| formula | space group | functional | lightness (L*) | CIELAB a* | b* | CIELAB chroma C* |
|---|---|---|---|---|---|---|
| ZnPdNi2Sc4 | No. 166 | r²SCAN | 69 | -3 | 1 | 3 |